1. tetragonal V2Ga3 (P4/m): r2SCAN ρ × λ (worst axis) 26.7 ×10⁻¹⁶ Ω m²
2. LaRhAsF (P4/nmm): r2SCAN ρ × λ (worst axis) 154 ×10⁻¹⁶ Ω m²
3. rhombohedral Y4MgIn2 (R-3m): r2SCAN ρ × λ (worst axis) 80.8 ×10⁻¹⁶ Ω m²
4. Sr2LaSe3 (C2/m): r²SCAN+rVV10 ρ × λ (worst axis) 31.9 ×10⁻¹⁶ Ω m²
5. TaNbZn2 (P4/mmm): r2SCAN ρ × λ (worst axis) 24.0 ×10⁻¹⁶ Ω m²
6. hexagonal NbN (P-62m): r2SCAN ρ × λ (worst axis) 37.7 ×10⁻¹⁶ Ω m²
7. SrRh4As2 (P42/mnm): r2SCAN ρ × λ (worst axis) 27.7 ×10⁻¹⁶ Ω m²
8. orthorhombic CaPtBi (Pnma): r2SCAN ρ × λ (worst axis) 36.2 ×10⁻¹⁶ Ω m²
9. orthorhombic BaAg2InGe (Imm2): r2SCAN ρ × λ (worst axis) 24.4 ×10⁻¹⁶ Ω m²
10. orthorhombic Ti6Fe5 (Immm): r2SCAN ρ × λ (worst axis) 15.9 ×10⁻¹⁶ Ω m²
11. orthorhombic ordered Sr0.5Ca0.5Al (Amm2): r2SCAN ρ × λ (worst axis) 30.9 ×10⁻¹⁶ Ω m²
12. orthorhombic Mg2Co5Ge4 (Fmmm): r2SCAN ρ × λ (worst axis) 32.4 ×10⁻¹⁶ Ω m², degree of transport spin polarisation -39 %
13. tetragonal Zr3Zn2In (P4/mmm): r2SCAN ρ × λ (worst axis) 30.6 ×10⁻¹⁶ Ω m²
14. monoclinic NaTl3Sb2Te6 (C2/m): r²SCAN+rVV10 ρ × λ (worst axis) 48.5 ×10⁻¹⁶ Ω m²
15. orthorhombic ordered LaGa2.5Al1.5 (Ibam): r2SCAN ρ × λ (worst axis) 30.9 ×10⁻¹⁶ Ω m²
16. Ca2Cu4Si3P (P4mm): r2SCAN ρ × λ (worst axis) 20.2 ×10⁻¹⁶ Ω m²
17. orthorhombic ScZrCo10 (Pmmm): r2SCAN ρ × λ (worst axis) 13.8 ×10⁻¹⁶ Ω m², degree of transport spin polarisation 55 %
18. monoclinic Mg2InBi (P21/m): r²SCAN+rVV10 ρ × λ (worst axis) 31.1 ×10⁻¹⁶ Ω m²
19. β-Sn (I41/amd): r2SCAN ρ × λ (worst axis) 9.63 ×10⁻¹⁶ Ω m²
20. orthorhombic DyRhGe (Pnma): r2SCAN ρ × λ (worst axis) 27.6 ×10⁻¹⁶ Ω m²
21. monoclinic MgPd8P2 (C2/m): r2SCAN ρ × λ (worst axis) 20.6 ×10⁻¹⁶ Ω m²
22. SrCoGa6 (P4/mmm): r2SCAN ρ × λ (worst axis) 21.6 ×10⁻¹⁶ Ω m²
23. tetragonal SrRu2Ga2C (P4/mmm): r2SCAN ρ × λ (worst axis) 32.0 ×10⁻¹⁶ Ω m²
24. rhombohedral ordered ScHf0.75Zr0.25N2 (R-3m): r2SCAN ρ × λ (worst axis) 11.5 ×10⁻¹⁶ Ω m²
25. orthorhombic La3PdAu3 (Imm2): r2SCAN ρ × λ (worst axis) 22.1 ×10⁻¹⁶ Ω m²
26. Ca2Au7Zn12 (P-3): r2SCAN ρ × λ (worst axis) 19.0 ×10⁻¹⁶ Ω m²
27. orthorhombic Ca3Pd2In9 (Immm): r2SCAN ρ × λ (worst axis) 31.3 ×10⁻¹⁶ Ω m²
28. tetragonal La3Zr (I4/mmm): r2SCAN ρ × λ (worst axis) 12.9 ×10⁻¹⁶ Ω m²
29. trigonal Zr3CBiN (P-3m1): r2SCAN ρ × λ (worst axis) 26.9 ×10⁻¹⁶ Ω m²
30. monoclinic Pd3Au2 (P21/m): r2SCAN ρ × λ (worst axis) 15.8 ×10⁻¹⁶ Ω m², degree of transport spin polarisation 28 %
31. Sc3Sn5 (Fddd): r2SCAN ρ × λ (worst axis) 32.1 ×10⁻¹⁶ Ω m²
32. Mn5Ga2Al (I4/mmm): r2SCAN ρ × λ (worst axis) 24.6 ×10⁻¹⁶ Ω m²